Computed values

Co2PtIr2Al3 [Pmm2] was studied in MACE-MPA-0 (machine-learned potential) (remark: without LO-TO splitting), where its highest phonon wavenumber at q = 0 (without LO–TO splitting) equals 350 1/cm.